[HISS+SOC] SrRhO6I [P312]: calculated bandgap = 4.61 eV
[DFT-HSE06] Pb5SnSe5S [Pm]: calculated bandgap = 0.50 eV
[mTASK] MgS2 [Pa-3], (001) surface, 15.2 Å film: calculated bandgap = 3.73 eV
[HSE12s] Hf2ZrCo3 [P4/mmm], (1 1 0) slab, 4.4 Å film: calculated bandgap = 0.00 eV
[DFT-HSE06] NaLa2TlSeS3 [Pm]: calculated bandgap = 2.27 eV
[GAM] Ga2Al [P4/mmm], (0 0 1) slab, 12.2 Å film: calculated bandgap = 0.00 eV
[DFT-HSE06] AlB5N6 [C2], (1 0 0) slab, 11.9 Å film: calculated bandgap = 3.47 eV
[DFT-HSE06] MgTl2SiSe4 [I-42m], (1 0 0) slab, 11.9 Å film: calculated bandgap = 1.37 eV
[HISS] Ba2Cu3O5 [Immm], (0 1 0) slab, 3.9 Å film: calculated bandgap = 0.00 eV
[DFT-HSE06] Na2HOBr [P21/m]: calculated bandgap = 4.76 eV
[DFT-PBEsol] NiGeO3 [R-3]: calculated bandgap = 0.99 eV
[DFT-HSE06] Zr4TaN4 [I4/m], (0 0 1) slab, 9.2 Å film: calculated bandgap = 0.00 eV
[HSEsol] BaS [P6_3/mmc]: calculated bandgap = 2.73 eV; vs lab value: BaS (Fm-3m): band gap = 4.0 eV
[DFT-HSE06] Ir7Cd [Immm]: calculated bandgap = 0.00 eV
[DFT-PBEsol] Sr5CaSe6 [P-62m]: calculated bandgap = 1.65 eV
[HSE12] FeCo5Ni12 [Cmmm], (0 1 0) slab, 10.5 Å film: calculated bandgap = 0.00 eV
[DFT-HSE06] YCo4Sn2Ge4 [I-42m], (1 0 0) slab, 9.8 Å film: calculated bandgap = 0.00 eV
[DFT-HSE06] Ti3MoRh [Cmcm]: calculated bandgap = 0.00 eV
[DFT-r2SCAN] PtAg [R-3m], (10-11) slab, 4.8 Å film: calculated bandgap = 0.00 eV
[DFT-PBEsol] CaPd2GaGe [P4/nmm]: calculated bandgap = 0.00 eV
[DFT-HSE06] Pb6Se5Te [C2/m], (010) surface, 13.1 Å film: calculated bandgap = 1.50 eV
[PBEsol+DMFT] MnPt2Al [P4/mmm], (110) surface, 8.0 Å film (remark: not the ground state): calculated bandgap = 0.00 eV
[WC] Pd3Ag4 [Immm]: calculated bandgap = 0.00 eV
[WC] MgGeSb2 [P3m1], (11-20) slab, 6.6 Å film: calculated bandgap = 0.00 eV